DFT results

intermetallic RhCu$_{2}$Al in F$\bar{4}$3m / PBEsol / lowest optical-branch frequency at the BZ center (negative for an imaginary mode) 162.4 cm^-1
intermetallic Ta$_{2}$CoAl$_{3}$ in R$\bar{3}$m, +1% strain along the [11$\bar{2}$0] axis, no transverse cell relaxation / SevenNet-l3i5 (machine-learned potential) (remark: without LO-TO splitting) / ω$_{max}$(Γ) 582 cm^-1
ScInZnSe3 in Cmcm / r²SCAN (remark: without LO-TO splitting) / ω$_{max}$(Γ) 262 cm^-1
intermetallic BaCaSn in Pnma / r²SCAN / volume 38.1 A^3/atom
Nb2CoIr3 in R-3m / LDA / total magnetic moment per atom 0.00 μ_B/atom
Pt3S5O in R3 / r²SCAN+D3(BJ) / volume 17.4 A^3/atom
K$_{3}$RbGe$_{2}$As$_{4}$ in Cm / MACE-MPA-0 (machine-learned potential) / volume 32.1 A^3/atom
palladium nickel silicide (PdNiSi$_{2}$) in P4/mmm / RPA@r²SCAN / E$_{form}$ -0.15 eV/atom
wurtzite gallium phosphide in P6$_{3}$mc / r²SCAN+D3(BJ)-ATM / lowest optical-branch frequency at the BZ center (negative for an imaginary mode) 80.94 cm^-1 / mean high-frequency relative permittivity 9.150 / orientationally averaged refractive index in the long-wavelength limit 3.025; vs lab value: GaP (zincblende, F-43m): electronic permittivity = 9.04, refractive index = 3.32 (at 299792 nm, at 1 THz)
MgPbP$_{2}$O$_{8}$ in C2/m / r²SCAN / directionally averaged hole effective mass (harmonic mean) 2.073 m₀
barium tantalum nitride (BaTaN$_{2}$) in R$\bar{3}$m / HSE06 / calculated bandgap energy 0.00 eV
intermetallic Ag$_{4}$In in I4/m / PET-OMAD-S (machine-learned potential) / bulk modulus 95 GPa